rev-vdW-DF2 predicts that Au substituting for In in Bi2Te3-type In2Te3 (R-3m) (25% Au) has a DOS within ~0.4 eV of E_F of 0.412 states/eV per atom. MACE-MPA-0 (machine-learned potential) predicts that SiGeO4 (C2, monoclinic) has an E_f of -2.4 eV per atom. GGA-PBEsol gives the (11-20) surface plane of BaTa2O6 (barium metatantalate) (P-31m, trigonal) (thickness t = 10.7 Å) a surface energy σ of 0.9 J m-2. BEEF-vdW gives the (11-20) surface of YNiAl4Ge2 (R-3m) (10.2 Å film) (remark: doubtful: it includes the strain energy of another functional's geometry) a surface energy σ of 1.3 J m-2.